Simulation summary

With DFT-PBEsol, we obtain for the (110) surface of Zr2NbIn (P4/mmm) (5.0 Å thick film) a density of states within about 0.2 eV of the Fermi level of 1.224 states/eV per atom. With DFT-HSE06, we obtain for the (110) surface of Mo4Rh5Zn (P4/mmm) (7.7 Å thick film) a work function of 4.51 eV. With vdW-DF, we obtain for a neutral Ge-site vacancy in Sr4Zn3Ge (Pmm2) (32-atom simulation cell, with respect to the elemental phases) (remark: doubtful: it includes the strain energy of another functional's geometry) a formation energy of 2.00 eV. Calculations on the (110) surface of MnPt2Al (P4/mmm) (16.1 Å film) with PET-OMat-S (machine-learned potential) (remark: not the ground state) yield a surface energy of 1.52 J/m2. With TM, we obtain for Mn5Te6 (R-3) (remark: doubtful: it includes the strain energy of another functional's geometry) a formation energy of -0.19 eV/atom. Calculations on Ba2MgPd4In3 (C222) with PBEsol+DMFT yield a largest lasting moment of a d shell in the paramagnet of 0.009 μB and a largest instantaneous moment of a d shell of 0.598 μB. Calculations on Al4PAsSb2 (I-4) with DFT-PBEsol yield a theoretical widest gap near the Fermi level of 1.081 eV and a theoretical gap between filled and empty levels of 1.081 eV. With DFT-r2SCAN, we obtain for WCrFeAl (F-43m) (remark: doubtful: the run may have ended in a false, metastable or unconverged electronic or spin state) an elastic constant C11 of -70.79 GPa and an elastic constant C12 of -195.4 GPa. With SG4, we obtain for a neutral Zn-on-Hg antisite (site 2 of 2) in Hg2Zn3Se5 (Cm) (30-atom cell, from the pure elements) (remark: doubtful: it includes the strain energy of another functional's geometry) a formation energy of -0.87 eV. With mBJ, we obtain for Si incorporated on the N sublattice (6-fold site) in Mg3BN3 (P4/mmm) (1-in-24 replacement) (remark: doubtful: the moment doesn't fit the electron count, so bands are partly filled on this k-mesh) a net spin moment of the cell of 1.216 μB and a largest spin moment on one atom of 0.288 μB. With r2SCAN+D3(BJ), we obtain for Pt5S3Se6Te (P3m1) a density of states within about 0.4 eV of the Fermi level of 0.240 states/eV per atom. Calculations on Bi incorporated on the Si sublattice in Sc5Si3 (P63/mcm) (1-in-12 replacement) with r2SCAN+rVV10+SOC (remark: doubtful: it includes the strain energy of another functional's geometry) yield a substitution energy of 0.47 eV.